Formula	Space group	Case	Method	E_strained − E_unstrained [meV per atom]	τ [GPa]
Ge₉Si	I4̄m2, no. 119	+3.38% shear strain between [001] and [110]	PET-OMAD-S (machine-learned potential)	4.083	1.703